First-principles data

KO3Cl phase II (space group R3m), neutral O vacancy, 45-atom cell, from the pure elements / vdW-DF (remark: doubtful: it includes the strain energy of another functional's geometry) / formation energy 0.63 eV
Cu₂AlGaS₄ (space group P3̄m1, No. 164), neutral aluminum vacancy, 32-atom supercell, referenced to the pure elements / PBE+D3(BJ) (remark: doubtful: it includes the strain energy of another functional's geometry) / formation energy 5.44 eV
niobium(IV) selenide, neutral selenium vacancy in a sheet, 36-atom supercell, Se-rich conditions / PET-OMAD-S (machine-learned potential) / formation energy 2.52 eV
Zr₃Ge₃N₈ (space group C2, No. 5), neutral copper interstitial, 28-atom supercell, referenced to the pure elements / DFT (PBE) / formation energy 2.47 eV
Y₂PCl₃ (space group P4/mmm, No. 123), neutral phosphorus self-interstitial, 24-atom supercell, referenced to the pure elements / SevenNet-0 (machine-learned potential) / formation energy 1.34 eV
Hf2ZrSe6 (space group P-3m1), neutral Hf-on-Zr antisite, 36-atom cell, from the pure elements / DFT (PBE) (remark: doubtful: it includes the strain energy of another functional's geometry) / formation energy -0.07 eV
ordered Cs₀.₅Rb₀.₅I (space group R3̄m, No. 166), neutral iodine vacancy, 28-atom supercell, referenced to the pure elements / SevenNet-0 (machine-learned potential) / formation energy 1.71 eV
W2MoSi6 (space group C222), neutral W vacancy, 36-atom cell, from the pure elements / PET-OMat-S (machine-learned potential) / formation energy 2.30 eV
orthorhombic barium silicide, neutral silicon vacancy (site 3 of 3), 24-atom supercell, Ba-rich conditions / DFT (PBE) / formation energy 0.56 eV
Ta₃Ni₂Si (space group Fd3̄m, No. 227), neutral silicon vacancy, 24-atom supercell, referenced to the pure elements / DFT (PBEsol) / formation energy 4.06 eV
Cd3ZnSeTe3 (space group R3m), neutral Cd-on-Zn antisite, 32-atom cell, from the pure elements / DFT (PBEsol) / formation energy 0.00 eV
InGaAl₂O₆ (space group R3, No. 146), neutral lithium interstitial, 40-atom supercell, referenced to the pure elements / PET-OMat-S (machine-learned potential) / formation energy 0.18 eV
lead sulphide (space group P6₃mc, No. 186), neutral sulfur vacancy, 36-atom supercell, Pb-rich conditions / SevenNet-0 (machine-learned potential) (remark: doubtful: it includes the strain energy of another functional's geometry) / formation energy 0.53 eV
TiMoS₂Se₂ (space group P3m1, No. 156), neutral molybdenum vacancy, 24-atom supercell, referenced to the pure elements / DFT (LDA) (remark: doubtful: it includes the strain energy of another functional's geometry) / formation energy 5.52 eV
TaNb₅C₂N₄ (space group P1, No. 1), neutral niobium vacancy (site 3 of 5), 24-atom supercell, referenced to the pure elements / MACE-MPA-0 (machine-learned potential) / formation energy 1.81 eV
Si₂GeC (space group P1, No. 1), neutral carbon on the silicon site (site 4 of 6), 36-atom supercell, referenced to the pure elements / PBE+D3(BJ) (remark: doubtful: it includes the strain energy of another functional's geometry) / formation energy 3.01 eV
Ga4SbAs3 (space group P-43m), neutral Ga vacancy, 32-atom cell, from the pure elements / MACE-MPA-0 (machine-learned potential) / formation energy 1.55 eV
CdInAlO4 (space group Imma), neutral Al vacancy, 28-atom cell, from the pure elements / PET-OMat-S+D3(BJ) (machine-learned potential) / formation energy 11.32 eV
HfTiSi2 (space group Pmc21), neutral H interstitial, 32-atom cell, from the pure elements / rSCAN (remark: doubtful: it includes the strain energy of another functional's geometry) / formation energy 0.23 eV
Zr₂Nb₃SiCN₃ (space group Cm, No. 8), neutral niobium vacancy (5-fold site), 30-atom supercell, referenced to the pure elements / DFT (PBE) (remark: doubtful: it includes the strain energy of another functional's geometry) / formation energy 1.18 eV
dinickel silicide (space group Pnma, No. 62), neutral nickel vacancy (site 1 of 2), 24-atom supercell, Si-rich conditions / PET-OMat-S (machine-learned potential) / formation energy 0.53 eV
RuPd₄AlI₂ (space group I4/mmm, No. 139), neutral ruthenium vacancy, 32-atom supercell, referenced to the pure elements / PBE+D3(BJ) / formation energy 0.69 eV
cubic BZO, neutral oxygen vacancy, 40-atom supercell, referenced to the pure elements / DFT (PBE) / formation energy 6.50 eV
GeSi2 (space group P3m1), neutral Si-on-Ge antisite (site 2 of 4), 48-atom cell, Ge-rich / DFT (PBE) / formation energy -0.11 eV